Q: What does GGA-PBE give for Mg₅Au in R32?
A: The heat of formation is -0.21 eV atom⁻¹.

Q: What does MACE-MPA-0 (machine-learned potential) give for Zr₂TiSiO₈ in I4̄m2?
A: The heat of formation is -3.27 eV atom⁻¹.

Task: estimate the r2SCAN+D3(BJ) result for W₂S₃Te in Pmn2₁.
Answer: heat of formation -0.74 eV atom⁻¹

Q: What does r²SCAN give for YScN2 in P4/mmm (remark: doubtful: it includes the strain energy of another functional's geometry)?
A: The heat of formation is -2.03 eV atom⁻¹.

Q: What does optB88-vdW give for Ge₂BiSb₃Te₈ in Cm (remark: doubtful: it includes the strain energy of another functional's geometry)?
A: The heat of formation is -0.01 eV atom⁻¹.

Task: estimate the r2SCAN+rVV10 result for an ultrathin sheet of Sn₂GeSe₆ in C2/m (1 layer) (remark: doubtful: it includes the strain energy of another functional's geometry).
Answer: heat of formation -0.27 eV atom⁻¹

Task: estimate the GGA-PBE result for VNiSi in F4̄3m (remark: doubtful: it includes the strain energy of another functional's geometry).
Answer: heat of formation -0.31 eV atom⁻¹

Q: What does PET-MAD-S 1.6 (machine-learned potential) give for Ga₂BSb₃ in Cc?
A: The heat of formation is 0.01 eV atom⁻¹.

Q: What does SevenNet-0+D3(BJ) (machine-learned potential) give for SrCa₂Ga₃Ge₃H₃ in R3?
A: The heat of formation is -0.52 eV atom⁻¹.

Task: estimate the GGA-PBEsol result for SnSi₃Ge₄ in P4̄3m.
Answer: heat of formation 0.06 eV atom⁻¹

Q: What does optB88-vdW give for In2Ga3AlAs6 in Cm?
A: The heat of formation is -0.34 eV atom⁻¹.

Q: What does PBE+D3 give for Cs₄SnPbCl₁₂ in P4/mmm (remark: doubtful: it includes the strain energy of another functional's geometry)?
A: The heat of formation is -1.61 eV atom⁻¹.

Q: What does r²SCAN give for niobium phosphide (NbP) in I4₁md (remark: doubtful: it includes the strain energy of another functional's geometry)?
A: The heat of formation is -1.10 eV atom⁻¹.

Q: What does LAK give for ScInN₂ in P4/mmm (remark: doubtful: it includes the strain energy of another functional's geometry)?
A: The heat of formation is -0.96 eV atom⁻¹.

Q: What does GGA-PBEsol give for MnFePdSi in F4̄3m?
A: The heat of formation is -0.28 eV atom⁻¹.

In the lab, TaS2 (phase not stated) shows a formation enthalpy of -354 kJ/mol (298.15 K).
Q: What does SCAN give for 1T-TaS2 in P-3m1 (remark: doubtful: it includes the strain energy of another functional's geometry)?
A: The heat of formation is -1.16 eV atom⁻¹.

Task: estimate the GGA-PBEsol result for Li2CuAgGa4S8 in Amm2.
Answer: heat of formation -0.78 eV atom⁻¹

Measurements on MgAl2H8 (P-3m1) find a formation enthalpy of -96.6 kJ/mol (single crystal).
Q: What does r2SCAN+D3(BJ) give for magnesium tetrahydroaluminate (MgAl₂H₈) in P3̄m1?
A: The heat of formation is -0.08 eV atom⁻¹.

Task: estimate the r2SCAN+D3(BJ) result for SnGeSi in C2/m (remark: doubtful: it includes the strain energy of another functional's geometry).
Answer: heat of formation 0.08 eV atom⁻¹

Task: estimate the LDA result for NbVC in P3m1 (remark: doubtful: it includes the strain energy of another functional's geometry).
Answer: heat of formation -0.46 eV atom⁻¹

Task: estimate the GGA-PBEsol result for InAlO3 in P63/mmc.
Answer: heat of formation -2.34 eV atom⁻¹

When TiAl (P4/mmm) is measured, the formation enthalpy is -72.4 kJ/mol, or -0.37519 eV/atom (from fcc Al and alpha-Ti).
Task: estimate the PET-OMat-S (machine-learned potential) result for TiAl in C2/m.
Answer: heat of formation -0.36 eV atom⁻¹

Q: What does r2SCAN+D3(BJ) give for ZrPtS₂Se₂ in Pm?
A: The heat of formation is -1.03 eV atom⁻¹.

As measured, FeTe2 (Pnnm) has a formation enthalpy of -17.3 kcal/mol (ε, 298 K).
Q: What does GGA-PBE give for marcasite iron ditelluride (remark: doubtful: it includes the strain energy of another functional's geometry)?
A: The heat of formation is -0.11 eV atom⁻¹.

Task: estimate the LDA result for TaNbP₂ in C2 (remark: doubtful: it includes the strain energy of another functional's geometry).
Answer: heat of formation -1.09 eV atom⁻¹

Task: estimate the PET-OMat-S (machine-learned potential) result for CoAuSi2 in Pmc21.
Answer: heat of formation -0.22 eV atom⁻¹

Task: estimate the GGA-PBEsol result for HfSnO₄ in Cmmm (remark: doubtful: it includes the strain energy of another functional's geometry).
Answer: heat of formation -2.70 eV atom⁻¹

When Ge3N4 (phase not stated) is measured, the formation enthalpy is -65.3 kJ/mol (298 K).
Task: estimate the SevenNet-l3i5 (machine-learned potential) result for alpha-germanium(IV) nitride.
Answer: heat of formation -0.09 eV atom⁻¹

Q: What does r²SCAN give for ZrSnS2Se2 in Pm (remark: doubtful: it includes the strain energy of another functional's geometry)?
A: The heat of formation is -1.02 eV atom⁻¹.

Q: What does MACE-MPA-0+D3(BJ) (machine-learned potential) give for Mg₄ZnO₅ in C2/m?
A: The heat of formation is -2.68 eV atom⁻¹.

Q: What does r²SCAN give for TaNbN₂ in Pmm2 (remark: doubtful: it includes the strain energy of another functional's geometry)?
A: The heat of formation is -1.30 eV atom⁻¹.

Task: estimate the r²SCAN result for Al₂PO₅ in P1̄.
Answer: heat of formation -2.77 eV atom⁻¹